With transition-state theory on optB88-vdW//r2SCAN+rVV10, we obtain for MoF6 adsorbed on a full inhibitor layer of acetic acid (bound by AcOH + OH* → C2H3O2* + H2O; 3.4 per nm²), less one molecule per cell, on OH-terminated amorphous SiO2 (4.1 OH nm⁻²) (supercell area 1.45 nm², p_gas = 10 Pa) (remark: not checked against measurements; one patch of a glass that a learned potential made; the slab has a lower form; with estimated vibrations) a log10 θ_mol,eq (fractional, non-reactive) at 400 °C of -10.9.

Calculations on the gas-phase dissociation Ta(NtBu)Cl3 → Ta(NtBu)Cl2 + Cl with B2GP-PLYP-D3(BJ)//ωB97X-D3(BJ) (remark: not checked against measurements) yield a bond dissociation energy D_0 of 5.01 eV.